DFT results

| crystal | symmetry | case | functional | workfunction [eV] |
|---|---|---|---|---|
| tetragonal Sc4CoCu3 | P4/mmm | (110)-oriented surface, 11.2 Å thick | DFT (PBEsol) | 3.62 |
| V7Cr | I4/mmm | (100) surface, 8.3 Å film | DFT (r2SCAN) | 4.86 |
| monoclinic EuGa | C2/m | (001)-oriented surface, 15.7 Å thick | HISS | 2.74 |
| monoclinic Ti4Mo | P21/m | (001)-oriented surface, 8.0 Å thick | HISS | 3.24 |
| Ir2Co3Ag | P3m1 | (11-20) surface, 4.0 Å film | hybrid DFT (HSE06) | 4.46 |
| tetragonal LaAu4 | I4/mmm | (001)-oriented surface, 9.7 Å thick | TM | 3.86 |
| tetragonal V5Mo3 | P4/mmm | (110)-oriented surface, 4.3 Å thick | DFT (PBEsol) | 4.66 |
| tetragonal Pd2Cu2InSn | I4mm | (100)-oriented surface, 3.8 Å thick | DFT (PBEsol) | 4.58 |